First-principles data

Compound & Symmetry & System & Functional & Remark & ²⁹Si a$_{iso}$ [MHz] & Axial spin-dipolar term b of the ²⁹Si A-tensor (A∥ = a$_{iso}$ + 2b) [MHz] \\
\hline
diamond cubic Si & Fd-3m & Au on Si's site next to interstitial C, charge -2, spin 1/2, about Cs symmetry, nucleus: Si with 4 Si at 2.33 to 2.37 Å, 3.29 Å from the atom with the most spin, mean of 2 alike & PBEsol on HSE06 geometries & another electronic state than HSE06's; the isotropic part lacks core polarization & -32.9 & -1.06 \\
4H-SiC & - & boron-fluorine pair (BC–FC), 4H polytype, charge +1, spin 1/2, on the quasi-cubic site of C and the quasi-cubic site of C, about C1 symmetry, nucleus: Si with 3 C at 1.84 to 1.86 Å, with the most spin & PBEsol on HSE06 geometries & this charge is never the stable one; the isotropic part lacks core polarization & -129 & -38.4 \\
beta-Si$_3$N$_4$ & - & titanium on the silicon site (TiSi), charge -1, spin 1/2, about Cs symmetry, nucleus: Si with 4 N at 1.67 to 1.74 Å, 3.13 Å from the atom with the most spin & PBEsol on HSE06 geometries & the isotropic part lacks core polarization & -18.6 & -1.33 \\
alpha-quartz SiO$_2$ & #154 & carbon-carbon pair (CO–CSi), charge -1, spin 1/2, about C1 symmetry, nucleus: Si with 3 O at 1.63 to 1.66 Å and 1 C at 1.85 Å, 1.85 Å from the atom with the most spin & hybrid DFT (HSE06) & this charge is never the stable one; the isotropic part lacks core polarization & 46.6 & -3.34 \\